Computed values

tetragonal B2AsP [I-42d] by Boltzmann equation in r2SCAN => ratio of coherence conductivity κc to total lattice thermal conductivity κL at room temperature (BTE with the r2SCAN functional) 0.09 %, r2SCAN Boltzmann-transport lattice thermal conductivity anisotropy (highest/lowest direction) at room temperature 1.00, worst-direction phonon thermal conductivity kph at room temperature (Boltzmann transport, r2SCAN) 262.92 W m-1 K-1, mean phonon Γ/ω at room temperature (r2SCAN BTE) 0.12 %, orientationally averaged κ_lat at room temperature from r2SCAN 263.0 W m-1 K-1
monoclinic LiIn3GaP3TeS [C2] by Boltzmann equation in r2SCAN+rVV10 => ratio of coherence conductivity κc to total lattice thermal conductivity κL at room temperature (BTE with the r2SCAN functional) 1.42 %, κL,max/κL,min (r2SCAN+vdW, 300 K) 4.4, lowest directional κL at room temperature (r2SCAN+vdW) 2.53 W m-1 K-1, mean fractional phonon linewidth ⟨Γ/ω⟩ at room temperature from vdW-corrected r²SCAN 0.7 %, average lattice thermal conductivity at room temperature from the Boltzmann transport equation with r2SCAN 8.17 W m-1 K-1
rhombohedral Al6Sb4Te3 [R3] by Boltzmann equation in r2SCAN+rVV10 => ratio of coherence conductivity κc to total lattice thermal conductivity κL at room temperature (BTE with the r2SCAN functional) 0.70 %, κL,max/κL,min (r2SCAN+vdW, 300 K) 1, lowest directional κL at room temperature (r2SCAN+vdW) 9.46 W m-1 K-1, mean fractional phonon linewidth ⟨Γ/ω⟩ at room temperature from vdW-corrected r²SCAN 0.4 %, average lattice thermal conductivity at room temperature from the Boltzmann transport equation with r2SCAN 9.66 W m-1 K-1
monoclinic Zn2BiSb3 [P21/c] by Boltzmann equation in r2SCAN => ratio of coherence conductivity κc to total lattice thermal conductivity κL at room temperature (BTE with the r2SCAN functional) 2.32 %, r2SCAN Boltzmann-transport lattice thermal conductivity anisotropy (highest/lowest direction) at room temperature 1.90, worst-direction phonon thermal conductivity kph at room temperature (Boltzmann transport, r2SCAN) 3.21 W m-1 K-1, mean phonon Γ/ω at room temperature (r2SCAN BTE) 1.25 %, average lattice thermal conductivity at room temperature from the Boltzmann transport equation with r2SCAN 4.34 W m-1 K-1
rock-salt ScN [Fm-3m] by Boltzmann equation in r2SCAN => ratio of coherence conductivity κc to total lattice thermal conductivity κL at room temperature (BTE with the r2SCAN functional) 0.46 %, r2SCAN Boltzmann-transport lattice thermal conductivity anisotropy (highest/lowest direction) at room temperature 1.00, worst-direction phonon thermal conductivity kph at room temperature (Boltzmann transport, r2SCAN) 39.35 W m-1 K-1, mean phonon Γ/ω at room temperature (r2SCAN BTE) 1.26 %, average lattice thermal conductivity at room temperature from the Boltzmann transport equation with r2SCAN 39.35 W m-1 K-1; vs lab value: thermal conductivity 27.9 W/(m K) (cubic)
monoclinic ZnSb2 [C2/c] by Boltzmann equation in r2SCAN => ratio of coherence conductivity κc to total lattice thermal conductivity κL at room temperature (BTE with the r2SCAN functional) 2.85 %, mean phonon Γ/ω at room temperature (r2SCAN BTE) 0.92 %
orthorhombic MgAl2SiN4 [Pnma] by Boltzmann equation in r2SCAN+rVV10 => ratio of coherence conductivity κc to total lattice thermal conductivity κL at room temperature (BTE with the r2SCAN functional) 1.49 %, r2SCAN Boltzmann-transport lattice thermal conductivity anisotropy (highest/lowest direction) at room temperature 1.22, lowest directional κL at room temperature (r2SCAN+vdW) 43.9 W m-1 K-1, mean phonon Γ/ω at room temperature (r2SCAN BTE) 0.57 %, average lattice thermal conductivity at room temperature from the Boltzmann transport equation with r2SCAN 49.18 W m-1 K-1
rhombohedral Ho6IrO12 [R-3] by Boltzmann equation in r2SCAN => ratio of coherence conductivity κc to total lattice thermal conductivity κL at room temperature (BTE with the r2SCAN functional) 8.21 %, mean relative phonon linewidth at room temperature (r2SCAN) 2.0 %
In2SiO5 [Pnnm] by Boltzmann equation in r2SCAN => ratio of coherence conductivity κc to total lattice thermal conductivity κL at room temperature (BTE with the r2SCAN functional) 4.40 %, r2SCAN Boltzmann-transport lattice thermal conductivity anisotropy (highest/lowest direction) at room temperature 1.59, minimum over directions of the r2SCAN lattice thermal conductivity (LTC) at room temperature 4.60 W m-1 K-1, mean phonon Γ/ω at room temperature (r2SCAN BTE) 1.62 %, average lattice thermal conductivity at room temperature from the Boltzmann transport equation with r2SCAN 6.36 W m-1 K-1
monoclinic Cu2CdGeSe2S2 [C2] by Boltzmann equation in r2SCAN => ratio of coherence conductivity κc to total lattice thermal conductivity κL at room temperature (BTE with the r2SCAN functional) 2.70 %, r2SCAN Boltzmann-transport lattice thermal conductivity anisotropy (highest/lowest direction) at room temperature 1.13, worst-direction phonon thermal conductivity kph at room temperature (Boltzmann transport, r2SCAN) 3.45 W m-1 K-1, mean phonon Γ/ω at room temperature (r2SCAN BTE) 3.31 %, average lattice thermal conductivity at room temperature from the Boltzmann transport equation with r2SCAN 3.68 W m-1 K-1
orthorhombic SiS2 by Boltzmann equation in r2SCAN+rVV10 => ratio of coherence conductivity κc to total lattice thermal conductivity κL at room temperature (BTE with the r2SCAN functional) 1.00 %, r2SCAN Boltzmann-transport lattice thermal conductivity anisotropy (highest/lowest direction) at room temperature 33.02, worst-direction phonon thermal conductivity kph at room temperature (Boltzmann transport, r2SCAN) 1.07 W m-1 K-1, mean phonon Γ/ω at room temperature (r2SCAN BTE) 1.80 %, direction-averaged lattice thermal conductivity κL at room temperature from dispersion-corrected r2SCAN 12.5 W m-1 K-1
monoclinic Co3AlO6 [Pc] by Boltzmann equation in r2SCAN => ratio of coherence conductivity κc to total lattice thermal conductivity κL at room temperature (BTE with the r2SCAN functional) 0.36 %, r2SCAN Boltzmann-transport lattice thermal conductivity anisotropy (highest/lowest direction) at room temperature 1.26, worst-direction phonon thermal conductivity kph at room temperature (Boltzmann transport, r2SCAN) 54.41 W m-1 K-1, mean phonon Γ/ω at room temperature (r2SCAN BTE) 0.33 %, average lattice thermal conductivity at room temperature from the Boltzmann transport equation with r2SCAN 61.78 W m-1 K-1, isotropically averaged lattice contribution to the thermal conductivity for a crystallite size of 20 nm at room temperature (DFT, r2SCAN) 11.2 W m-1 K-1